Calculated properties

crystal & symmetry & method & remark & mixing energy relative to Be$_2$SeTe and Cd$_2$SeTe in the I$\bar{4}$2d structure [meV atom⁻¹] \\
\hline
Be$_3$CdSe$_2$Te$_2$ & C2, #5 & WC & doubtful: it includes the strain energy of another functional's geometry & 27.01 \\